Calculated properties

Within PBEsol ΔSCF on r2SCAN+rVV10 geometries, a C atom (in C3H9O3Si; bonded to 3 H and Si; one of 2 alike) of the adsorbed product of the step O-SiMe3* + O3 → O-SiMe2(OOOMe)* (earlier: SiMe3(NMe2) binds at O-H and loses NMe2 as HNMe2) on OH-terminated α-cristobalite SiO2(101) bearing 4.9 single Si–OH groups per square nanometer (surface coverage 0.61 nm⁻²) (remark: not checked against measurements; the product may have lower forms) is found to have a C 1s BE shift referenced to C attached to 3 H and one Si in TMSDMA vapor of 0.12 eV.